At the TASK level, substitutional C on an O site near the amorphous Al₂O₃/amorphous InGaZnO₄ interface (1.2 Å into the a-InGaZnO₄ from interface 1) (remark: one site in one model; one charge is only metastable; the glass itself may hold the carrier; its depth differs with its charge; the same calculation in HSE06 missed its lab check) shows a -1/-2 CTL referenced to the VBM of amorphous InGaZnO₄ of 3.04 eV. At the HSE06 level, Nᵢ in wurtzite zinc oxide (P6₃mc) (lowest formation energy configuration for each q) (remark: not checked against measurements) shows a thermodynamic transition level ε(+1/0) relative to the valence band maximum at a hydrostatic volumetric strain of -1.5% of 1.975 eV, a thermodynamic transition level ε(+1/0) relative to the valence band maximum at a hydrostatic volumetric strain of +1.5% of 2.057 eV, a Fermi level above E_V at which the stable charge state changes between +1 and 0, with -2% biaxial strain in the (001) plane of 1.959 eV, a Fermi level above E_V at which the stable charge state changes between +1 and 0, with +2% biaxial strain in the (001) plane of 2.086 eV, a thermodynamic transition level (+1/0) relative to the valence band maximum, uniaxial stress along [100] giving -1% strain, energetically preferred orientation of 1.985 eV and a thermodynamic transition level (+1/0) relative to the valence band maximum, uniaxial stress along [100] giving +1% strain, energetically preferred orientation of 2.006 eV. At the RPBE//rev-vdW-DF2 level, Si₂H₆(ads) → SiH₃SiH₂(ads) + H(ads) on acetylacetonate-covered Ru(0001) (1.9 ligands/nm²) (1.59 nm² cell, acac: acetylacetonate) (remark: an adsorbate has partly split; it may split as it lands) shows an E_a from the adsorbed reactant of 0.03 eV. According to r2SCAN ΔSCF on r2SCAN+rVV10 geometries, a Hf atom (in Cl3Hf; bonded to 3 Cl, and to O of the surface) of the adsorbed product of the step O-H* + HfCl4 → O-HfCl3* + HCl on α-cristobalite SiO2(101) with 2.4 OSiMe3 and 2.4 OH per nm² (coverage 0.61 per nm²) (remark: its lab check passed, but had no case like this; one of several forms of this termination; its calibration, in a metal, may not carry over; the product may have lower forms; less sure for a transition metal in a compound) has a Hf 4f7/2 BE (vs. E_vac of the adsorbate-free surface, one-point calibration to experiment) of 22.76 eV. According to dielectric-dependent range-separated hybrid r2SCAN, a vacancy of Se in free-standing monolayer WSSe (Janus 2H) has a charge state with the lowest formation energy at midgap E_F of 0.00 e, a highest stable charge state of 0.00 e and a minimum stable charge state of -1 e. At the PBEsol level, W_4 on clean distorted-cubic TaN(100) (without surface reaction) (remark: the same calculation in r2SCAN+rVV10 missed its lab check; rests on an intact structure that is metastable against reacting with the surface; a soft, vacancy-free slab, unlike the real crystal) shows an energy of the heaped or upright form less the flat-lying form of 1.87 eV. According to r2SCAN+rVV10//rev-vdW-DF2, CF(ads) → C(ads) + F(ads) on Rh(211) (remark: not checked against measurements; the slab's lower magnetic state isn't used) has a ΔE of reaction with adsorbates at infinite separation of -0.81 eV. According to vdW-DF2, MeSO3H adsorbed on bare Mo(110) (molecular adsorbate, areal density 0.89 nm⁻²) (remark: the same calculation in r2SCAN+rVV10 missed its lab check; at best metastable, as a reacted form is lower in r2SCAN+rVV10) has an adsorption energy, negative when adsorption is favourable of -0.64 eV. According to PBEsol, monoclinic (P21/c) ZrO2 with Ca on 9.38% of the cation sites and compensating vacancies on 4.69% of the O sites (stress-free, one quasi-random Zr29Ca3O61 cell) has a mean static dielectric constant at fixed strain of 19.9, a smallest eigenvalue of the static ε_r tensor at zero strain change of 17.4, an intermediate principal low-frequency dielectric constant at constant strain, ionic plus electronic of 20.4 and a largest principal static dielectric constant at fixed strain of 21.8. At the HSE06-D3//r2SCAN+rVV10 level, the H₂S/amorphous InGaZnO₄ adsorption system with a bare substrate (coverage 0.86 per nm², reacted: split into SH (on Zn) and H (on O), 1 S-H bond opened) (remark: not checked against measurements; one small patch, and a learned potential made the glass; other products may be lower) shows an energy of reactive adsorption from the gas phase, negative for exothermic adsorption of -2.14 eV. According to HISS + transition-state theory with a kT/h prefactor, threefold-coordinated Si atom bonded to two Si and one O, close to the HfO₂/Si(001) interface (0.4 Å into the Si from interface 1, the upper (001) face of Si against HfO2, total charge 0, reaction: Si• + H2O → Si-OH + H) (remark: one path at one site in one model; the released atom ends up bonded, not free; an end point may not be fully relaxed; more than one step, with one saddle converged; not checked against measurements) has a log10 of the ZPE-corrected reverse rate constant in s⁻¹ at 125 °C of 1.4 and a log10 of the ZPE-corrected reverse rate constant in s⁻¹ at 400 °C of 6.3. According to optB86b-vdW on r2SCAN geometries, Mo_{Ti} in titanium nitride (Fm3̄m) (remark: not checked against measurements) has a Mo impurity formation energy, referenced to bulk Mo and bulk Ti of 3.03 eV. According to HSE06-D3(BJ)//r2SCAN+rVV10, the etch step CF3I(g) → CF3 (on 1 Hf and 1 O) + I (on 1 Hf) (CF3I breaking its C-I bond) on bare a-HfO₂ (surface area of 1.19 nm² per cell) (remark: not checked against measurements; one patch of a glass that a learned potential made) has an E_ads before reaction (negative = bound) of -0.98 eV and an energy change from the separated reactants to the product of -2.34 eV. At the rev-vdW-DF2 level, an adatom of F on the Se face on free-standing monolayer MoSSe (Janus 2H) (remark: not checked against measurements) shows a neutral defect formation energy referenced to F₂ gas of -0.73 eV. According to LAK on r2SCAN geometries, an O atom (bonded to 2 In and 2 Zn; 2.59 Å from the defect) at interstitial H (charge -1; as H on metal; nearest metals In at 1.8 Å, In at 2.1 Å, Zn at 2.3 Å, In at 3.2 Å and In at 3.3 Å) in a-In–Ga–Zn–O with cation ratio In:Ga:Zn = 5:1:3 (remark: such values missed their lab check; a learned potential made the glass; usually not the lowest form at this charge; includes a lasting rearrangement of the glass; the sign means little, as η is near 1) has a C_Q (e²qQ/h) of ¹⁷O of 1.14 MHz. At the r2SCAN+rVV10 level, the etch step HBr(g) → Br (on 3 W) + H (on 1 O) (HBr splitting its H-Br bond, starting over W and O) on W(110), with half a layer of O in threefold hollows (2×1) (surface area of 1.13 nm² per cell) (remark: not checked against measurements; no saddle was found) shows an E_TS − E_IS of 0.00 eV.